Simulation summary

Ge11 Si1 in Pm, No. 6 was studied in GGA-PBEsol, where its computed E_gap (HOMO-LUMO) equals 0.101 eV.